{"formula": "HfTaGaC", "sg": "P-3m1", "xc": "PET-MAD-S 1.6 (machine-learned potential)", "elastic tensor component C44 [GPa]": 126.7, "Poisson's ratio (Voigt–Reuss–Hill average)": 0.229, "speed of sound (longitudinal, polycrystalline) [km s⁻¹]": 4.995, "S-wave velocity of the polycrystalline material [km s⁻¹]": 2.961, "elastic Debye temperature θ_D [K]": 394.5}
{"formula": "zinc thallium selenide ZnTl₂Se₄", "sg": "I-42m, #121", "xc": "PET-MAD-S 1.6 (machine-learned potential)", "elastic tensor component C44 [GPa]": 25.13, "Poisson's ratio (Voigt–Reuss–Hill average)": 0.275, "speed of sound (longitudinal, polycrystalline) [km s⁻¹]": 2.868, "S-wave velocity of the polycrystalline material [km s⁻¹]": 1.598, "elastic Debye temperature θ_D [K]": 173.2}
{"formula": "Yb2ScInO", "sg": "P4/mmm", "xc": "MACE-MPA-0 (machine-learned potential)", "elastic tensor component C44 [GPa]": 56.85, "Poisson's ratio (Voigt–Reuss–Hill average)": 0.227, "speed of sound (longitudinal, polycrystalline) [km s⁻¹]": 3.663, "S-wave velocity of the polycrystalline material [km s⁻¹]": 2.178, "elastic Debye temperature θ_D [K]": 259.9}
{"formula": "Ga₄Al₂BAs₇", "sg": "R3m, #160", "xc": "DFT-PBEsol", "elastic tensor component C44 [GPa]": 39.43, "Poisson's ratio (Voigt–Reuss–Hill average)": 0.257, "theoretical Vickers hardness (H_v, empirical model) [GPa]": 6.552, "speed of sound (longitudinal, polycrystalline) [km s⁻¹]": 5.253, "S-wave velocity of the polycrystalline material [km s⁻¹]": 3.004, "elastic Debye temperature θ_D [K]": 357.9}
{"formula": "Ni-Ag-Al compound NiAgAl₂", "sg": "Fm-3m, #225", "xc": "DFT-PBEsol", "elastic tensor component C44 [GPa]": 76.72, "Drude plasma energy ħω_p averaged over directions [eV]": 7.113, "direction-averaged ρλ [10⁻¹⁶ Ω m²]": 10.28, "Poisson's ratio (Voigt–Reuss–Hill average)": 0.364, "speed of sound (longitudinal, polycrystalline) [km s⁻¹]": 5.457, "S-wave velocity of the polycrystalline material [km s⁻¹]": 2.524}
{"formula": "Cu-Al compound Cu₂Al₇", "sg": "P-31m, #162", "xc": "EAM (force field)", "elastic tensor component C44 [GPa]": 33.46, "Poisson's ratio (Voigt–Reuss–Hill average)": 0.334, "speed of sound (longitudinal, polycrystalline) [km s⁻¹]": 6.235, "S-wave velocity of the polycrystalline material [km s⁻¹]": 3.110, "elastic Debye temperature θ_D [K]": 415.4}
{"formula": "Ga₇As₆Sb", "sg": "I-4m2, #119", "xc": "PET-MAD-S 1.6+D3(BJ) (machine-learned potential)", "elastic tensor component C44 [GPa]": 51.34, "Poisson's ratio (Voigt–Reuss–Hill average)": 0.240, "theoretical Vickers hardness (H_v, empirical model) [GPa]": 5.978, "speed of sound (longitudinal, polycrystalline) [km s⁻¹]": 4.631, "S-wave velocity of the polycrystalline material [km s⁻¹]": 2.707, "elastic Debye temperature θ_D [K]": 313.1}
{"formula": "Sr-Cu-Zn compound SrCu₃Zn₂", "sg": "P6/mmm, #191", "xc": "SevenNet-0 (machine-learned potential)", "elastic tensor component C44 [GPa]": 19.80, "Poisson's ratio (Voigt–Reuss–Hill average)": 0.375, "speed of sound (longitudinal, polycrystalline) [km s⁻¹]": 3.734, "S-wave velocity of the polycrystalline material [km s⁻¹]": 1.670, "elastic Debye temperature θ_D [K]": 216.4}
{"formula": "ThSiO4", "sg": "I41/amd", "xc": "DFT-r2SCAN", "elastic tensor component C44 [GPa]": 64.41, "Poisson's ratio (Voigt–Reuss–Hill average)": 0.347, "speed of sound (longitudinal, polycrystalline) [km s⁻¹]": 6.253, "S-wave velocity of the polycrystalline material [km s⁻¹]": 3.028, "elastic Debye temperature θ_D [K]": 425.6}
{"formula": "Mg2CdZn2Se5", "sg": "R3m", "xc": "PET-OMat-S (machine-learned potential)", "elastic tensor component C44 [GPa]": 15.35, "Poisson's ratio (Voigt–Reuss–Hill average)": 0.330, "speed of sound (longitudinal, polycrystalline) [km s⁻¹]": 4.078, "S-wave velocity of the polycrystalline material [km s⁻¹]": 2.055, "elastic Debye temperature θ_D [K]": 231.1}
{"formula": "iridium ruthenium germanide IrRuGe", "sg": "P-62m, #189", "xc": "SevenNet-l3i5 (machine-learned potential)", "remark": "doubtful: the cell is unstable against strain in DFT", "elastic tensor component C44 [GPa]": 59.67, "Poisson's ratio (Voigt–Reuss–Hill average)": 0.410, "speed of sound (longitudinal, polycrystalline) [km s⁻¹]": 4.601, "S-wave velocity of the polycrystalline material [km s⁻¹]": 1.796, "elastic Debye temperature θ_D [K]": 246.7}
{"formula": "CuAu-ordered copper gallium sulfide", "sg": "P-4m2, #115", "xc": "PET-OMAD-S (machine-learned potential)", "elastic tensor component C44 [GPa]": 48.28, "Poisson's ratio (Voigt–Reuss–Hill average)": 0.322, "speed of sound (longitudinal, polycrystalline) [km s⁻¹]": 5.353, "S-wave velocity of the polycrystalline material [km s⁻¹]": 2.741, "elastic Debye temperature θ_D [K]": 347.1, "observed": "CuGaS2 (I-42d): Debye temperature 356 K (limit T to 0 K)"}
{"formula": "TiNbGaC", "sg": "P63mc", "xc": "PET-MAD-S 1.6 (machine-learned potential)", "elastic tensor component C44 [GPa]": 129.2, "Poisson's ratio (Voigt–Reuss–Hill average)": 0.216, "speed of sound (longitudinal, polycrystalline) [km s⁻¹]": 6.798, "S-wave velocity of the polycrystalline material [km s⁻¹]": 4.092, "elastic Debye temperature θ_D [K]": 559.5}
{"formula": "Au₂ZnGeTe₄", "sg": "I-42m, #121", "xc": "PET-MAD-S 1.6 (machine-learned potential)", "elastic tensor component C44 [GPa]": 23.39, "Poisson's ratio (Voigt–Reuss–Hill average)": 0.362, "speed of sound (longitudinal, polycrystalline) [km s⁻¹]": 3.147, "S-wave velocity of the polycrystalline material [km s⁻¹]": 1.465, "elastic Debye temperature θ_D [K]": 158.0}
{"formula": "HfTa₃C₂As₂", "sg": "P3m1, #156", "xc": "MACE-MPA-0 (machine-learned potential)", "elastic tensor component C44 [GPa]": 127.8, "Poisson's ratio (Voigt–Reuss–Hill average)": 0.297, "speed of sound (longitudinal, polycrystalline) [km s⁻¹]": 5.324, "S-wave velocity of the polycrystalline material [km s⁻¹]": 2.858, "elastic Debye temperature θ_D [K]": 390.1}
{"formula": "Y-Zn-Ga compound YZn₂Ga₂", "sg": "I4/mmm, #139", "xc": "MACE-MPA-0 (machine-learned potential)", "elastic tensor component C44 [GPa]": 50.73, "Poisson's ratio (Voigt–Reuss–Hill average)": 0.283, "speed of sound (longitudinal, polycrystalline) [km s⁻¹]": 4.649, "S-wave velocity of the polycrystalline material [km s⁻¹]": 2.558, "elastic Debye temperature θ_D [K]": 321.1}